Crystal & System & Theory & Remark & Result \\
\hline
parallel-stacked bilayer WSi$_2$N$_4$ (AbBcBbA BcCaCcB) & P = 4 GPa along the layer normal, ABC notation starting at the bottom, uppercase for anion sites & r2SCAN+rVV10 & not checked against measurements & Γ-point valence band edge referenced to the upper vacuum level -4.869 eV; layer-resolved VBM weight (layer 1, numbered bottom to top) 95 %; layer-resolved VBM weight (layer 2, numbered bottom to top) 5 %; E$_{CBM}$(K) − E$_{vac}$ (top side) -2.927 eV; proportion of the conduction-band-edge state localised in layer 1 from the bottom 0.00 %; proportion of the conduction-band-edge state localised in layer 2 from the bottom 100 % \\
bilayer of GaSe-type GaInS2 (S-Ga-In-S from the bottom) in AbbA CaaC stacking & stacking order: bottom → top, anions: uppercase & rev-vdW-DF2 & not checked against measurements & vacuum-aligned VBM (upper-side vacuum) -6.544 eV; E$_{CBM}$ − E$_{vac}$ (top side) -5.216 eV \\
PtSSe (Se-Pt-S from the bottom) on GaS bilayer in AbbA BaC stacking & stacking sequence read from the bottom up, capital letters denote anions, lattice-matched by strain & rev-vdW-DF2 with spin-orbit coupling & not checked against measurements & top of the valence band at 0.27 of the distance from Γ to M referred to the vacuum level above -6.418 eV; layer-resolved VBM weight (layer 1, numbered bottom to top) 3 %; layer-resolved VBM weight (layer 2, numbered bottom to top) 97 %; conduction band minimum at 0.79 of the way along Γ–K relative to the top vacuum level -5.074 eV; proportion of the conduction-band-edge state localised in layer 1 from the bottom 2 %; proportion of the conduction-band-edge state localised in layer 2 from the bottom 98 % \\
parallel-stacked bilayer GaSe in the AbbA BccB configuration & biaxially strained by -4%, stacking written from the bottom layer up, anion sites capitalized & r2SCAN+rVV10 & not checked against measurements & E$_{VBM}$ − E$_{vac}$ (top-side vacuum, k at 0.20 of Γ→K) -5.991 eV; layer-resolved VBM weight (layer 1, numbered bottom to top) 49 %; layer-resolved VBM weight (layer 2, numbered bottom to top) 51 %; E$_{CBM}$(K) − E$_{vac}$ (top side) -3.546 eV; proportion of the conduction-band-edge state localised in layer 1 from the bottom 97 %; proportion of the conduction-band-edge state localised in layer 2 from the bottom 3 % \\
a bilayer of MoSSe (Se-Mo-S from the bottom) on MoSSe (S-Mo-Se from the bottom) in AbA BcB stacking & under a vertical pressure of 8 GPa, sites lettered from the bottom, anions in capitals & r2SCAN+rVV10 & not checked against measurements & Γ-point valence band edge referenced to the upper vacuum level -5.733 eV; layer-resolved VBM weight (layer 1, numbered bottom to top) 44 %; layer-resolved VBM weight (layer 2, numbered bottom to top) 56 %; E$_{CBM}$(K) − E$_{vac}$ (top side) -4.753 eV; proportion of the conduction-band-edge state localised in layer 1 from the bottom 100 %; proportion of the conduction-band-edge state localised in layer 2 from the bottom 0.00 % \\
parallel-stacked bilayer GaS in the AbbA BccB configuration & P = 4 GPa along the layer normal, ABC notation starting at the bottom, uppercase for anion sites & HSE06 on r2SCAN+rVV10 geometries & not checked against measurements & E$_{VBM}$ − E$_{vac}$ (top-side vacuum, k at 0.13 of Γ→K) -6.233 eV; layer-resolved VBM weight (layer 1, numbered bottom to top) 49 %; layer-resolved VBM weight (layer 2, numbered bottom to top) 51 %; conduction band edge at M with respect to the vacuum level above the slab -3.680 eV; proportion of the conduction-band-edge state localised in layer 1 from the bottom 46 %; proportion of the conduction-band-edge state localised in layer 2 from the bottom 54 % \\
parallel-stacked bilayer MoSi$_2$N$_4$ (AbBcBbA BcCaCcB) & biaxially strained by +2%, stacking written from the bottom layer up, anion sites capitalized & rev-vdW-DF2 with spin-orbit coupling & not checked against measurements & Γ-point valence band edge referenced to the upper vacuum level -5.234 eV; layer-resolved VBM weight (layer 1, numbered bottom to top) 95 %; layer-resolved VBM weight (layer 2, numbered bottom to top) 5 %; E$_{CBM}$(K) − E$_{vac}$ (top side) -4.087 eV; proportion of the conduction-band-edge state localised in layer 1 from the bottom 0.00 %; proportion of the conduction-band-edge state localised in layer 2 from the bottom 100 % \\
Al$_2$Se$_2$Te quintuple layer of α-In$_2$Se$_3$ type (Se-Al-Te-Al-Se from the top) & initialized polar with the tetrahedrally coordinated metal underneath the octahedrally coordinated one, then relaxed & DFT-PBEsol & not checked against measurements; another form is lower than the polar one & vacuum-aligned VBM (upper-side vacuum) -5.449 eV; E$_{CBM}$ − E$_{vac}$ (top side) -4.974 eV \\
a parallel bilayer of GaSe-type AlSe on HfSe2 in AbC AbbA stacking & sites lettered from the bottom, anions in capitals, strained to a common lattice & rev-vdW-DF2 & not checked against measurements & vacuum-aligned VBM (upper-side vacuum) -5.615 eV; E$_{CBM}$ − E$_{vac}$ (top side) -5.085 eV \\
parallel bilayer of CdI2-type ZnCl2 on GaS in AbbA BcA stacking & stacking sequence read from the bottom up, capital letters denote anions, lattice-matched by strain & HSE06 on r2SCAN+rVV10 geometries & not checked against measurements & E$_{VBM}$ − E$_{vac}$ (top-side vacuum, k at 0.27 of Γ→K) -6.740 eV; layer-resolved VBM weight (layer 1, numbered bottom to top) 97 %; layer-resolved VBM weight (layer 2, numbered bottom to top) 3 %; conduction band edge at M with respect to the vacuum level above the slab -3.477 eV; proportion of the conduction-band-edge state localised in layer 1 from the bottom 97 %; proportion of the conduction-band-edge state localised in layer 2 from the bottom 3 % \\
bilayer of MoSiGeN4 (N-Ge-N-Mo-N-Si-N from the bottom) on MoSiGeN4 (N-Si-N-Mo-N-Ge-N from the bottom) in AbBcBbA CbBaBbC stacking & stacking order: bottom → top, anions: uppercase & HSE06 on r2SCAN+rVV10 geometries & not checked against measurements & Γ-point valence band edge referenced to the upper vacuum level -5.559 eV; layer-resolved VBM weight (layer 1, numbered bottom to top) 50 %; layer-resolved VBM weight (layer 2, numbered bottom to top) 50 %; E$_{CBM}$(K) − E$_{vac}$ (top side) -3.764 eV; proportion of the conduction-band-edge state localised in layer 1 from the bottom 50 %; proportion of the conduction-band-edge state localised in layer 2 from the bottom 50 % \\
monolayer PtSe2 on a polar monolayer of CuBiP2Se6 & √3×√3 on 1×1 cells, rotated by 30°, the polar layer strained to fit, the polar layer's dipole away from PtSe2, which lies on its side without the Cu & rev-vdW-DF2 & not checked against measurements & vacuum-aligned VBM (upper-side vacuum) -5.775 eV; E$_{CBM}$ − E$_{vac}$ (top side) -4.710 eV \\
van der Waals bilayer of monolayer GaSe-type AlTe on polar monolayer α-In$_2$Se$_3$-type In$_2$S$_3$ & 1×1 on 1×1, polar layer strained to fit, P away from GaSe-type AlTe on its sixfold side & rev-vdW-DF2 with spin-orbit coupling & not checked against measurements; rough, as the gap is nearly or fully closed & E$_{VBM}$ − E$_{vac}$ (top-side vacuum, k at 0.27 of Γ→K) -5.299 eV; layer-resolved VBM weight (layer 1, numbered bottom to top) 19 %; layer-resolved VBM weight (layer 2, numbered bottom to top) 81 %; E$_{CBM}$ at Γ w.r.t. the vacuum above the top surface -5.251 eV; proportion of the conduction-band-edge state localised in layer 1 from the bottom 53 %; proportion of the conduction-band-edge state localised in layer 2 from the bottom 47 % \\
bilayer of boron phosphide on WSSe (S-W-Se from the bottom) in AbA Bc stacking & stacking sequence read from the bottom up, capital letters denote anions, lattice-matched by strain & HSE06 on r2SCAN+rVV10 geometries & not checked against measurements & E$_{VBM}$(K) − E$_{vac}$ (top side) -5.377 eV; layer-resolved VBM weight (layer 1, numbered bottom to top) 99 %; layer-resolved VBM weight (layer 2, numbered bottom to top) 1 %; E$_{CBM}$(K) − E$_{vac}$ (top side) -4.162 eV; proportion of the conduction-band-edge state localised in layer 1 from the bottom 9 %; proportion of the conduction-band-edge state localised in layer 2 from the bottom 91 % \\
monolayer Ga$_2$Se$_2$Te in the α-In$_2$Se$_3$ structure with atomic sequence Se–Ga–Se–Ga–Te from bottom to top & initialized polar with the tetrahedrally coordinated metal underneath the octahedrally coordinated one, then relaxed & DFT (LDA) & not checked against measurements; rough, as the gap is nearly or fully closed & vacuum-aligned VBM (upper-side vacuum) -5.064 eV; E$_{CBM}$ − E$_{vac}$ (top side) -5.067 eV \\
antiparallel GaSe-type InS/ZrSe$_2$ heterobilayer (InS on top) in AbC/AccA stacking & stacking sequence read from the bottom up, capital letters denote anions, lattice-matched by strain & optB86b-vdW & not checked against measurements & vacuum-aligned VBM (upper-side vacuum) -5.859 eV; E$_{CBM}$ − E$_{vac}$ (top side) -5.304 eV \\